Simulation summary

monoclinic HfO2 [P21/c], substitutional lutetium impurity at the hafnium site, charge +1, spin 1, about C1 symmetry, nucleus: O with 2 Hf at 2.14 to 2.17 Å and 1 Lu at 2.35 Å, with the most spin by HSE06 hybrid DFT (remark: a lower, rearranged state exists) → integrated p spin density inside the atomic PAW sphere 0.647 electrons